Calculated properties

AgMoO<sub>6</sub>Sr<sub>2</sub> (C2/m, #12), with the lattice vectors of Ba<sub>2</sub>MoAgO<sub>6</sub> | optB88-vdW | density of states N(E) averaged over approximately E<sub>F</sub> ± 0.2 eV: 0.572 states/eV per atom